First-principles data

formula; symmetry; system; method; remark; result
Bi2GeSe4; R-3m; (0001) biaxial strain ε∥ = +0.8%, ordered-cell indexing; optB88-vdW; -; D(E) averaged from about 0.4 eV below to about 0.4 eV above EF 0.460 states/eV per atom
CaNb2Ir2; I4/mmm; -; GGA-PBEsol; -; K0 160 GPa
CaSi2SrZn2(11-20) surface; P-3m1; slab thickness = 6.3 Å; GGA-PBEsol; -; E_vac − EF 3.94 eV
CuPt2Sc4Zn; R-3m; -; HSE06 hybrid DFT; -; D(E) averaged from about 0.2 eV below to about 0.2 eV above EF 0.451 states/eV per atom
LaAg3In2; P63/mmc; (10-10) surface, 4.1 Å film; HSE06 hybrid DFT; -; theoretical energy band gap 0.00 eV
AgAu2In(100) surface; I-4m2; slab thickness = 10.2 Å; r2SCAN meta-GGA; -; theoretical energy band gap 0.00 eV
Ir2LaTa2; I4/mmm; neutral vacant lanthanum site, vs. pure elements, 25 atoms/cell; TM; doubtful: it includes the strain energy of another functional's geometry; ΔEf 4.86 eV
CdEuSn; P63mc; -; GGA-PBEsol; -; "lattice parameter a 4.887 Å; c 7.591 Å; crystal density 8.105 g/cm³; mean nearest-neighbour (NN) spacing 2.999 Å; minimum nearest-neighbour distance 2.889 Å"